{"formula": "CdF2 (111) surface", "case": "reaction Cd* + F* + CH3OH(g) → Cd(OCH3)* + HF(g) at a top Cd atom (originally bonded to 7 F), 1.50 nm² cell", "xc": "rev-vdW-DF2//r2SCAN+rVV10", "remark": "not checked against measurements; a state may be metastable", "reaction energy of the ligand's uptake [eV]": 0.20}
{"formula": "α-PdCl2(110)", "case": "reaction Pd(Me2amd)* + Cl* + H(Me2amd)(g) → Pd(Me2amd)2* + HCl(g) (Me2amd = N,N'-dimethylacetamidinate) at a top Pd atom (originally bonded to 4 Cl), 1.55 nm² cell", "xc": "RPBE//r2SCAN+rVV10", "remark": "not checked against measurements", "reaction energy of the ligand's uptake [eV]": 0.47}
{"formula": "SnF4 (001) surface", "case": "reaction Sn(NMe3)* + NMe3(g) → Sn(NMe3)2* at a top Sn atom (originally bonded to 6 F), 1.65 nm² cell", "xc": "rev-vdW-DF2//r2SCAN+rVV10", "remark": "not checked against measurements; a state may be metastable", "reaction energy of the ligand's uptake [eV]": 0.23}
{"formula": "NiF2 (110) surface", "case": "reaction Ni(hfac)* + F* + Hhfac(g) → Ni(hfac)2* + HF(g) at a top Ni atom (originally bonded to 5 F), 1.20 nm² cell", "xc": "ωB97M-V//r2SCAN+rVV10", "remark": "not checked against measurements; crowded by its periodic images", "reaction energy of the ligand's uptake [eV]": 0.30}
{"formula": "β-ZrF4(100) with one added ZrF4 unit", "case": "reaction Zr(OiPr)3* + F* + iPrOH(g) → Zr(OiPr)4* + HF(g) at the added Zr atom (originally bonded to 6 F), 1.54 nm² cell", "xc": "rev-vdW-DF2//r2SCAN+rVV10", "remark": "not checked against measurements; a state may be metastable", "reaction energy of the ligand's uptake [eV]": -0.05}
{"formula": "In2O3(111) (bixbyite, Ia-3, fluorinated surface, 3.4 F/nm²)", "case": "reaction In(CH3COO)* + F* + CH3COOH(g) → In(CH3COO)2* + HF(g) at a top In atom (originally bonded to 3 O and 3 F), 1.78 nm² cell", "xc": "r2SCAN+rVV10", "remark": "not checked against measurements; a state may be metastable", "reaction energy of the ligand's uptake [eV]": -0.12}
{"formula": "fluorinated monoclinic HfO2(-111), with 18.3 F per nm²", "case": "reaction Hf(acac)3* + F* + Sn(acac)2(g) → Hf(acac)4* + SnF(acac)(g) at a top Hf atom (originally bonded to 6 F; already out on the surface, 6.3 Å from its lattice site), in a rebuilt form of the surface, 1.31 nm² cell", "xc": "r2SCAN+rVV10", "remark": "not checked against measurements; a state may be metastable; crowded by its periodic images; the surface has many rebuilt forms, and lower ones may exist; the surface is metastable, as it has a lower form", "reaction energy of the ligand's uptake [eV]": 0.47}
{"formula": "CuCl (110) surface", "case": "reaction Cu(PMe3)* + PMe3(g) → Cu(PMe3)2* at a top Cu atom (originally bonded to 3 Cl), 1.60 nm² cell", "xc": "ωB97M-V//r2SCAN+rVV10", "remark": "not checked against measurements; a state may be metastable; the whole slab distorted, so it may not be the real surface", "reaction energy of the ligand's uptake [eV]": -1.10}
{"formula": "MgF2 (110) surface", "case": "reaction Mg* + PEt3(g) → Mg(PEt3)* at a top Mg atom (originally bonded to 5 F), 1.58 nm² cell", "xc": "HSE06-D3(BJ)//r2SCAN+rVV10", "remark": "not checked against measurements", "reaction energy of the ligand's uptake [eV]": -1.76}
{"formula": "CoF2(110)", "case": "reaction Co(CH3)* + F* + CH4(g) → Co(CH3)2* + HF(g) at a top Co atom (originally bonded to 5 F), 1.25 nm² cell", "xc": "r2SCAN+rVV10", "remark": "not checked against measurements", "reaction energy of the ligand's uptake [eV]": 2.85}
{"formula": "Ni(111) surface with an adatom", "case": "reaction Ni(CO)2* + CO(g) → Ni(CO)3* at the added Ni atom (originally bonded to 3 Ni), 1.30 nm² cell", "xc": "r2SCAN+rVV10", "remark": "not checked against measurements; a ligand lies nearer to the terrace than to the adatom; a state may be metastable", "reaction energy of the ligand's uptake [eV]": -1.76}
{"formula": "GaF3(01-12) at its sixfold site", "case": "reaction GaBr2* + F* + HBr(g) → GaBr3* + HF(g) at a top Ga atom (originally bonded to 6 F), 2.01 nm² cell", "xc": "r2SCAN+rVV10", "remark": "not checked against measurements; a state may be metastable", "reaction energy of the ligand's uptake [eV]": 0.72}
{"formula": "YF3(010) + 1 YF3 unit", "case": "reaction YCl* + F* + HCl(g) → YCl2* + HF(g) at the added Y atom (originally bonded to 6 F), 1.66 nm² cell", "xc": "ωB97M-V//r2SCAN+rVV10", "remark": "not checked against measurements", "reaction energy of the ligand's uptake [eV]": 0.31}
{"formula": "AlN(0001) with 0.75 ML F (relative to top-layer Al)", "case": "reaction Al* + F* + CH3OH(g) → Al(OCH3)* + HF(g) at a top Al atom (originally bonded to 3 N and 3 F), 1.33 nm² cell", "xc": "ωB97M-V//r2SCAN+rVV10", "remark": "not checked against measurements; the polar slab has an unscreened field", "reaction energy of the ligand's uptake [eV]": -0.11}
{"formula": "non-crystalline HfOF2", "case": "reaction Hf(NMe2)* + F* + HNMe2(g) → Hf(NMe2)2* + HF(g) at a top Hf atom (originally bonded to 6 F), 1.39 nm² cell", "xc": "RPBE//r2SCAN+rVV10", "remark": "not checked against measurements; one site of one small amorphous model", "reaction energy of the ligand's uptake [eV]": 1.72}
{"formula": "pristine β-Ga2O3(010)", "case": "reaction GaCl3* + N2H4(g) → GaCl3(N2H4)* at a top Ga atom (originally bonded to 3 O), 1.37 nm² cell", "xc": "rev-vdW-DF2//r2SCAN+rVV10", "remark": "not checked against measurements; a state may be metastable; the surface is metastable, as it has a lower form", "reaction energy of the ligand's uptake [eV]": -1.52}
{"formula": "CuBr (110) surface", "case": "reaction Cu(CO)* + CO(g) → Cu(CO)2* at a top Cu atom (originally bonded to 3 Br), 1.78 nm² cell", "xc": "rev-vdW-DF2//r2SCAN+rVV10", "remark": "not checked against measurements; a state may be metastable; the whole slab distorted, so it may not be the real surface", "reaction energy of the ligand's uptake [eV]": -0.72}
{"formula": "BaF2 (111) surface", "case": "reaction Ba* + F* + Si(CH3)3(OCH3)(g) → Ba(OCH3)* + SiF(CH3)3(g) at a top Ba atom (originally bonded to 7 F), 1.48 nm² cell", "xc": "rev-vdW-DF2//r2SCAN+rVV10", "remark": "not checked against measurements", "reaction energy of the ligand's uptake [eV]": 0.36}
{"formula": "β-ZrF4(100) with one added ZrF4 unit", "case": "reaction Zr(OCH3)2* + F* + CH3OH(g) → Zr(OCH3)3* + HF(g) at the added Zr atom (originally bonded to 6 F), 1.54 nm² cell", "xc": "HSE06-D3(BJ)//r2SCAN+rVV10", "remark": "not checked against measurements", "reaction energy of the ligand's uptake [eV]": 0.01}
{"formula": "CuCl2 (001) surface", "case": "reaction Cu(PF3)* + PF3(g) → Cu(PF3)2* at a top Cu atom (originally bonded to 4 Cl), 1.67 nm² cell", "xc": "RPBE//r2SCAN+rVV10", "remark": "not checked against measurements; a lower magnetic state may exist; a state may be metastable; an electron also moves, which the equation doesn't show; another spin state is close in energy; its electronic state is in doubt", "reaction energy of the ligand's uptake [eV]": 0.09}
{"formula": "adsorbate-free CuO(111)", "case": "reaction Cu* + H(Me2amd)(g) → Cu(Me2amd)* + H* (on O) (Me2amd = N,N'-dimethylacetamidinate) at a top Cu atom (originally bonded to 3 O), 1.39 nm² cell", "xc": "r2SCAN+rVV10", "remark": "not checked against measurements; r2SCAN+rVV10 distorts this crystal's cell", "reaction energy of the ligand's uptake [eV]": -2.39}
{"formula": "ZnF2(110) + 1 ZnF2 unit", "case": "reaction Zn(HCOO)* + F* + HCOOH(g) → Zn(HCOO)2* + HF(g) at the added Zn atom (originally bonded to 5 F), 1.65 nm² cell", "xc": "RPBE//r2SCAN+rVV10", "remark": "not checked against measurements", "reaction energy of the ligand's uptake [eV]": 0.06}
{"formula": "Y2O3(111) (bixbyite, Ia-3, fluorinated surface, 3.1 F/nm²)", "case": "reaction YH2* + F* + SiH4(g) → YH3* + SiH3F(g) at a top Y atom (originally bonded to 3 O and 3 F), 1.94 nm² cell", "xc": "HSE06-D3(BJ)//r2SCAN+rVV10", "remark": "not checked against measurements", "reaction energy of the ligand's uptake [eV]": 1.24}
{"formula": "fluorinated MgO(111), with 13.1 F per nm²", "case": "reaction Mg(CH3)* + F* + CH4(g) → Mg(CH3)2* + HF(g) at a top Mg atom (originally bonded to 3 O and 3 F), 1.22 nm² cell", "xc": "HSE06-D3(BJ)//r2SCAN+rVV10", "remark": "not checked against measurements", "reaction energy of the ligand's uptake [eV]": 3.08}